Calculated properties

transition-state theory on ωB97M-V//r2SCAN+rVV10 with a CCSD(T) cluster correction predicts that the reaction O-SbI2* + H2O → O-SbI(OH)* + HI (co-reactant's ligand exchange; following O-H* + SbI3 → O-SbI2* + HI; the grafted Sb is bonded to one O of the surface) on hydroxylated (101) surface of α-cristobalite SiO2, 4.9 OH nm⁻², all single silanols (1.63 nm² cell) (remark: r2SCAN+rVV10 missed its lab check on barriers; a lower path may exist) has a log10 of the rate in s⁻¹ per unoccupied site for gas-phase reactant at 1 Torr crossing the barrier at 100 °C of -6.1, a log10 of the rate in s⁻¹ per unoccupied site for gas-phase reactant at 1 Torr crossing the barrier at 200 °C of -4.6, a log10 of the rate in s⁻¹ per unoccupied site for gas-phase reactant at 1 Torr crossing the barrier at 300 °C of -3.6, a log10 of the rate in s⁻¹ per unoccupied site for gas-phase reactant at 1 Torr crossing the barrier at 400 °C of -2.9, a log₁₀ of the first-order rate constant for reaction from the adsorbed state, in s⁻¹, at 100 °C of -3.4 and a log₁₀ of the first-order rate constant for reaction from the adsorbed state, in s⁻¹, at 200 °C of -0.2.
transition-state theory on RPBE//r2SCAN+rVV10 predicts that the etch step (*Ge)3GeBr + HCl(g) → (*Ge)2GeBrCl + *GeH (HCl breaking the Ge-Ge back bond) on Ge(111), with one Br on each top Ge atom (1.25 nm² cell) (remark: r2SCAN+rVV10 missed its lab check on barriers) has a base-10 logarithm of the forward rate per unoccupied site in s⁻¹, from the gas at 1 Torr, 25 °C of -63.5, a base-10 logarithm of the forward rate per unoccupied site in s⁻¹, from the gas at 1 Torr, 250 °C of -35.2 and a base-10 logarithm of the forward rate per unoccupied site in s⁻¹, from the gas at 1 Torr, 600 °C of -20.0.
transition-state theory on r2SCAN+rVV10 gives the etch step (*N)SiF3 + HCl(g) → *NH + SiClF3(g) (HCl breaking the last Si-N back bond; once the site has reacted with 2 HF) on β-Si3N4(0001) slab covered with 6.0 F/nm² and 6.0 NH/nm² (1.50 nm² cell) (remark: this method missed its lab check on barriers) a log10 of the forward rate per vacant site (s⁻¹) from the gas at a reactant partial pressure of 1 Torr and 25 °C of -15.1, a log10 of the forward rate per vacant site (s⁻¹) from the gas at a reactant partial pressure of 1 Torr and 250 °C of -7.7, a log10 of the forward rate per vacant site (s⁻¹) from the gas at a reactant partial pressure of 1 Torr and 600 °C of -3.6, a base-10 logarithm of the first-order rate constant in s⁻¹ for reaction of the adsorbed reactant at 25 °C of -10.7, a base-10 logarithm of the first-order rate constant in s⁻¹ for reaction of the adsorbed reactant at 250 °C of -1.4 and a base-10 logarithm of the first-order rate constant in s⁻¹ for reaction of the adsorbed reactant at 600 °C of 3.4.
transition-state theory on RPBE//r2SCAN+rVV10 gives the etch step (*Si)2(*SiI)SiI + MeOH(g) → (*Si)2(*SiI)Si(OCH3) + HI(g) (MeOH replacing I) on I-terminated Si(100)-(2×1) (one I per dimer atom) (1.18 nm² cell) (remark: r2SCAN+rVV10 missed its lab check on barriers; includes the strain of a crowded layer) a log10 of the forward rate per vacant site (s⁻¹) from the gas at a reactant partial pressure of 1 Torr and 25 °C of -41.8, a log10 of the forward rate per vacant site (s⁻¹) from the gas at a reactant partial pressure of 1 Torr and 250 °C of -23.7 and a log10 of the forward rate per vacant site (s⁻¹) from the gas at a reactant partial pressure of 1 Torr and 600 °C of -13.9.